Computed values

Nb(110) surface carrying 1.1 adsorbed oxygen atoms per nm², with no termination before adsorption, cell area 0.92 nm²
functional: r2SCAN+rVV10
remark: from a provisional projection
mean O-Nb ICOHP for added oxygen bonded to 3 Nb: -4.37 eV
mean O-Nb bond order (ICOBI) for added O bonded to 3 Nb: 0.59